{"formula": "Br₂ on bare C54-phase TiSi₂(001)", "case": "coverage 0.64 per nm², reacted: split into 2 × Br (on Ti), 1 Br-Br bond opened", "xc": "r2SCAN+rVV10", "remark": "the thin slab distorts; the surface is metastable, as it has a lower form", "shortest bond from adsorbate Br to surface Ti [Å]": 2.42}